Simulation summary

We ran r2SCAN+rVV10 on CsK2OI [P4/mmm] and found that its lowest optical phonon frequency is 35 cm^-1, its highest Γ-point phonon frequency including LO–TO splitting is 292 cm^-1 and its frequency ω for in-phase motion of potassium and its periodic copies is 104 cm^-1.
We ran r²SCAN on monoclinic Sr2SiSeS3 [P21] and found that its ΔH_f is -1.8 eV atom⁻¹.
We ran r2SCAN+rVV10, averaged at 300 K on BaCrTe2 [Cmcm] and found that its avg. m_h* is 0.62 m₀.
We ran r²SCAN on monoclinic Y4Ru2Te3 [C2/m] and found that its magnetic moment is 0.0 μB/atom.
We ran HSE06, on the structure from r2SCAN, of the electrons alone, at long wavelengths on Rb5Na7Lu4F24 [P2] and found that its index of refraction calculated with HSE06 is 1.403 and its HSE06 birefringence is 0.003.
We ran r²SCAN on rhombohedral Li11N2S2 [R-3m] and found that its average volume per atom is 14 A^3/atom.
When tetragonal PbGaI5 [P4/n] is calculated with r2SCAN+rVV10, the average volume per atom is 42 A^3/atom.
When cubic Li4Ba3SrF12 [Im-3m] is calculated with GGA-PBEsol, the ΔH_f is -3.5 eV atom⁻¹.
We ran r²SCAN on Ti2H [Pmmm] and found that its average volume per atom is 13 A^3/atom.
We ran HSE06, on the structure from r2SCAN, of the electrons alone, at long wavelengths on xenotime-type lutetium phosphate and found that its index of refraction calculated with HSE06 is 1.749 and its HSE06 birefringence is 0.089. In the lab, LuPO4 (I41/amd) shows a refractive index of 1.855 (at 589 nm, along c).
When trigonal In6Te2Se7 [P31m] is calculated with GGA-PBE, the hole DOS mass is 7.57 m₀, the energy separation to the next band at the valence band maximum is 0.00 eV, the minimum splitting between the top two valence bands near the VBM is 0.00 eV and the average in-plane hole effective mass is 1.14 m₀.
When monoclinic TlCu3S2 [C2/m] is calculated with r²SCAN, the average volume per atom is 18 A^3/atom.
We ran an optimally tuned hybrid with spin-orbit coupling on trigonal BiAlCl6 [P-31c] and found that its computed band gap is 5.0 eV.
When orthorhombic YGe2 [Cmcm] is calculated with r²SCAN, the ΔH_f is -0.7 eV atom⁻¹.
When monoclinic yttrium metaborate (YB3O6) [C2/c] is calculated with r2SCAN+rVV10, the static dielectric constant ε_0 is 9.
When In2TeSe2 [R3m] is calculated with r2SCAN+rVV10, the density ρ is 5.79 g/cm3, the signed distance to the hull of all other phases (positive above) is 16 meV/atom and the cohesive energy E_c is 3.21 eV atom⁻¹.
When tetragonal Li2NiP2 [I-4m2] is calculated with r²SCAN, the ΔH_f is -0.6 eV atom⁻¹.
We ran HSE on tetragonal CuTlSi2As4 [I-4] and found that its magnetic moment is 0.0 μB/atom.
We ran r²SCAN on monoclinic Na3TlF6 [P21/c] and found that its ΔH_f is -2.6 eV atom⁻¹.
When triclinic CsZrBrCl6 [P-1] is calculated with r²SCAN, the magnetic moment is 0.0 μB/atom.
We ran r²SCAN on orthorhombic Ga7Si2P7 [Pmm2] and found that its ΔH_f is -0.4 eV atom⁻¹.
When tetragonal BaRhH2 [P4/mmm] is calculated with r2SCAN+rVV10, the ΔH_f is -0.5 eV atom⁻¹.
When CsLaHg2Cd2 [P-6m2] is calculated with r²SCAN, the density ρ is 7.32 g/cm3, the signed distance to the hull of all other phases (positive above) is 33 meV/atom, the cohesive energy E_c is 1.63 eV atom⁻¹ and the DOS(E_F) is 0.75 per eV per atom.
When tetragonal AlHfTe [P4/nmm] is calculated with r2SCAN+rVV10, the ΔH_f is -0.6 eV atom⁻¹.